- bare GaN(101̄0) surface, C atom (in C6H16NSi; bonded to 3 H and C; C-C 1.54 Å; one of 3 alike) of reacted SiH3(NiPr2) (split into C6H16NSi (on Ga and N) and H (on Ga)), surface coverage 1.01 nm⁻²: HSE06 ΔSCF on r²SCAN+rVV10 geometries (remark: not checked against measurements; other products may be lower) ΔBE(C 1s) vs. C bonded to 3 H and C in SiH₃(NiPr₂)(g) 0.16 eV
- isolated Ni adatom on Cu(110) under 1.5% biaxial tensile strain: transition-state theory on RPBE with r²SCAN+rVV10's prefactor (remark: not checked against measurements; the adatom is metastable, as it's lower once it enters or rearranges the surface) single-path hopping rate in the most favorable direction at 25 °C 2.3e+07 s⁻¹, single-path hopping rate in the most favorable direction at 100 °C 2.4e+08 s⁻¹, single-path hopping rate in the most favorable direction at 250 °C 3.4e+09 s⁻¹, single-path hopping rate in the most favorable direction at 400 °C 1.5e+10 s⁻¹
- IrSi in Pnma, interstitial Cl, another low site, Cl next to 2 Si and 3 Ir, host Si displaced off the lattice sites, 0.74 Å from the nearest ideal Si site: RPBE on rescaled r²SCAN geometries (remark: not checked against measurements; the small cell strains the interstitial, raising its energy) energy relative to r2SCAN's most stable site (Cl next to 1 Si and 3 Ir, host Si displaced off the lattice sites), without zero-point energy 0.01 eV
- amorphous indium gallium oxide with an atomic In:Ga ratio of 1:5, Ga atom (bonded to 5 O at 1.88 to 2.13 Å), non-defective cell, melt-quench realization 8: LAK on r²SCAN geometries (remark: such values missed their lab check; a learned potential made the glass) ⁷¹Ga quadrupole coupling constant (C_Q) 13.6 MHz
- extra Co atom in ordinary-density amorphous SiO₂ built by bond switching, charge q = +2, EF − E_VBM = Eg/2, mean of the per-cell minimum-energy sites: HSE06 on r²SCAN geometries (remark: not checked against measurements; the glass is a bond-switching model) insertion energy relative to an isolated Co atom -0.98 eV
- hexagonal La₂O₃, (N_O–Zr_La) defect complex, most favourable atomic arrangement for each defect charge: HSE06 (remark: an unsure charge correction; its two charges lie on unlike sites or axes; not checked against measurements) dε(+3/0)/dP, referenced to the VBM -15 meV/GPa, d(EC − ET)/dp, +3/0 level 20 meV/GPa
- bare Ge(100), with buckled dimers (p(2×2)), C atom (bonded to 2 H and 2 C) of intact adsorbed EtCOOH, coverage 0.78 per nm²: HSE06 ΔSCF on r²SCAN+rVV10 geometries (remark: not checked against measurements; less sure, as electrons probably drifted into a level that the hole pulls down) core-level C 1s binding-energy shift (relative to C bonded to 2 H and 2 C in gaseous EtCOOH) -0.51 eV
- reaction Co(acac)3* → Co(CH3C(O)CHC(CH2)O)(acac)2* + H* on Si-terminated CoSi2(111) precovered with 5.4 Cl per nm², 1.49 nm² cell, acac: acetylacetonate: r²SCAN+rVV10//rev-vdW-DF2 (remark: the same calculation in rev-vdW-DF2 missed its lab check on clean surfaces' barriers) ETS − EIS, with the adsorbed reactant as initial state 0.90 eV, transition-state energy relative to that on the clean surface, both referenced to the gas phase 0.23 eV
- N-decorated O vacancy near the interface of amorphous Al₂O₃ on amorphous InGa₃Zn₂O₈, within non-crystalline InGa₃Zn₂O₈, 1.1 Å from interface no. 1: TASK (remark: one site in one model; the glass itself may hold the carrier; the passivant doesn't stay bonded at the defect; includes a wider rearrangement of the stack; an unsure charge correction; its depth differs with its charge; the same calculation in HSE06 missed its lab check) Et − Ev (+5/+4), a-InGa₃Zn₂O₈ 0.53 eV
- near-interfacial O_i defect in an a-HfO₂/a-Al₂O₃ stack, 1.8 Å inside amorphous HfO₂ from interface 1, 2×Al + 1×O bonding in charge state +2, 4×Al in charge state -2, Fermi level at VBM(a-HfO₂), μ referenced to gas-phase O₂: HISS (remark: one site in one model; the defect moves or rebonds away from this site; not checked against measurements) defect formation energy in charge state 0 0.70 eV
- amorphous GeO2, reaction Ge-O + HBr → Ge-Br + H-O of one molecule with one Ge-O bond, at the bond with the lowest transition state found: r²SCAN+rVV10 (remark: barely checked against measurements; a learned potential made the glass; probably about 0.2 eV too low, to judge by coupled cluster on molecules; the attacked bond doesn't fully break; a higher saddle may lie on the way) ΔE‡ relative to the molecule's lowest minimum beside the bond 0.15 eV
- Si dangling bond (backed by two Si and one O) with added F near the interface of Al-doped HfO2/SiO2 on Si(001), 0.6 Å inside the Si from interface 1, where its top (001) surface meets SiO₂: r2SCAN (remark: one site in one model; the site was built around H, so may be tight; a lower structure may be missing; not checked against measurements) binding energy of F relative to a free F atom (positive if bound), charge state 0 before and after binding 6.28 eV, Eb vs. free F atom (EF = EV of Si, positive if bound) 6.20 eV, F binding energy with respect to the isolated atom, Fermi energy at the centre of the Si band gap (positive if binding is favourable) 6.28 eV, F binding energy with respect to the isolated atom, Fermi energy at the conduction-band edge of Si (positive if binding is favourable) 6.28 eV